{"formula": "NaCl-type ScS", "case": "+1.5% biaxial strain in the (111) plane", "xc": "r2SCAN meta-GGA", "average DOS within approximately ±0.2 eV of the Fermi level [states/eV per atom]": 0.522, "average Fermi velocity [10⁵ m/s]": 7.291, "strain energy per atom [meV atom⁻¹]": 3.535, "average in-plane stress (tensile positive) [GPa]": 2.292}
{"formula": "orthorhombic MgCl2", "sg": "Pmma", "measured": "MgCl2 (R-3m): band gap 9.2 eV", "xc": "PBE+D3(BJ)", "calculated E_g (direct) [eV]": 4.362}
{"formula": "rhombohedral ordered Sn0.5Si0.5C", "sg": "R3m", "xc": "PBE+D3(BJ)", "calculated bandgap [eV]": 0.96}
{"formula": "Pb3Ti2SnO9", "sg": "Pm", "case": "+0.75% biaxial strain in the (001) plane", "xc": "r²SCAN0", "calculated E_g (direct) [eV]": 4.514}